{"compound": "NaMgAs", "space_group": "P4/nmm", "system": "-1% uniaxial strain along [100]", "method": "DFT-LDA", "energy relative to the unstrained cell [meV/atom]": 0.566, "uniaxial stress, positive in tension [GPa]": -0.818}